r2SCAN meta-GGA run on Pt2AgZn [#123], under 6 GPa finished: lowest optical phonon at the zone centre (negative if imaginary) = 75.54 cm⁻¹
r2SCAN meta-GGA run on Cs4ZnP2 [#166], +1.6% biaxial strain parallel to (0001) finished: lowest optical phonon at the zone centre (negative if imaginary) = 30.12 cm⁻¹, mean electronic relative permittivity = 4.571, long-wavelength refractive index (mean over directions) = 2.138
r2SCAN meta-GGA run on Nb11Os [#71], under 3 GPa finished: lowest optical phonon at the zone centre (negative if imaginary) = 115.5 cm⁻¹
SevenNet-l3i5 (machine-learned potential) run on ZrCuAg2 [#139] finished: lowest optical phonon at the zone centre (negative if imaginary) = 94.78 cm⁻¹
rVV10 run on TaWSe3Te [P3m1], +1.5% shear strain between [0001] and [1-100] finished: lowest optical phonon at the zone centre (negative if imaginary) = 17.75 cm⁻¹
HSE06 hybrid DFT run on ScIn3GaN5 [R3m], -0.75% biaxial strain in the (0001) plane finished: lowest optical phonon at the zone centre (negative if imaginary) = 52.80 cm⁻¹
r2SCAN meta-GGA run on Rb2TlI3 [#71], +1.5% biaxial strain parallel to (001) finished: lowest optical phonon at the zone centre (negative if imaginary) = 14.98 cm⁻¹
PET-MAD-S 1.6 (machine-learned potential) run on Rb2ZnCl4 [I4/mmm] finished: lowest optical phonon at the zone centre (negative if imaginary) = 59.61 cm⁻¹
r2SCAN meta-GGA run on Ca6Bi3IBr2 [#12] finished: lowest optical phonon at the zone centre (negative if imaginary) = 14.69 cm⁻¹
HSE06 hybrid DFT run on BaMgCu [#129] finished: lowest optical phonon at the zone centre (negative if imaginary) = 42.32 cm⁻¹
DFT (PBEsol) run on Au2CrO2 [#164], -0.5% biaxial strain parallel to (0001) finished: lowest optical phonon at the zone centre (negative if imaginary) = 24.07 cm⁻¹
r2SCAN meta-GGA run on ZnIn2SnO6 [R3], +2.4% uniaxial strain along [0001], other dimensions held finished: lowest optical phonon at the zone centre (negative if imaginary) = 96.72 cm⁻¹, mean electronic relative permittivity = 4.409, long-wavelength refractive index (mean over directions) = 2.100
DFT (PBEsol) run on TaIrSi [#216] finished: lowest optical phonon at the zone centre (negative if imaginary) = 202.3 cm⁻¹, mean electronic relative permittivity = 17.71, mean lattice thermal conductivity at 300 K = 53.31 W/(m K), mean lattice thermal conductivity at 300 K with a single isotope of each element = 53.84 W/(m K), long-wavelength refractive index (mean over directions) = 4.209, birefringence (extraordinary less ordinary index) = 0.000
DFT-LDA run on BaCd2O3 [#164] finished: lowest optical phonon at the zone centre (negative if imaginary) = 75.57 cm⁻¹
HISS run on AuSn2 [#166] (remark: doubtful) finished: lowest optical phonon at the zone centre (negative if imaginary) = 102.2 cm⁻¹
HSE06 hybrid DFT run on Mg2IrPtCu4 [#139] finished: lowest optical phonon at the zone centre (negative if imaginary) = 69.53 cm⁻¹
SevenNet-0 (machine-learned potential) run on CrB-type CaSi finished: lowest optical phonon at the zone centre (negative if imaginary) = 117.3 cm⁻¹
GFN1-xTB (tight binding) run on B4NP3 [#156] finished: lowest optical phonon at the zone centre (negative if imaginary) = 153.9 cm⁻¹
r2SCAN meta-GGA run on ZnPdAu6 [#139] finished: lowest optical phonon at the zone centre (negative if imaginary) = 49.82 cm⁻¹
DFT (PBEsol) run on Zn3S2Se [P31m] finished: lowest optical phonon at the zone centre (negative if imaginary) = 62.29 cm⁻¹, mean lattice thermal conductivity at 300 K = 17.39 W/(m K), lattice thermal conductivity across the c axis at 300 K = 17.72 W/(m K), mean lattice thermal conductivity at 300 K with a single isotope of each element = 18.22 W/(m K)
PET-OMAD-S (machine-learned potential) run on Cd2ZrN2 [#164] finished: lowest optical phonon at the zone centre (negative if imaginary) = 25.72 cm⁻¹
PET-OMat-S (machine-learned potential) run on Pb4SSe2Te [#160] finished: lowest optical phonon at the zone centre (negative if imaginary) = 17.39 cm⁻¹
DFT (PBEsol) run on MgHgGe2As4 [#82], uniaxial strain ε = -2.4% along [001] finished: lowest optical phonon at the zone centre (negative if imaginary) = 34.74 cm⁻¹
MACE-MPA-0 (machine-learned potential) run on La4Ag2O [#139] finished: lowest optical phonon at the zone centre (negative if imaginary) = 39.30 cm⁻¹